DFT results

Zn2GaAl3O8 (#8) (under uniaxial strain of +3% in the [010] direction, other dimensions fixed) was studied in DFT (PBEsol) (remark: doubtful), where its hole mass (harmonic mean over directions) equals 1.461 m_e. In2SeS (#187) was studied in PBE+D3, where its hole mass (harmonic mean over directions) equals 0.144 m_e.